Crystal; Symmetry; Theory; Electron-phonon resistivity at 300 K [uOhm cm]
NdCoSi2; Cmcm; r2SCAN; 34
NbW6Mo; P4/mmm; r2SCAN; 6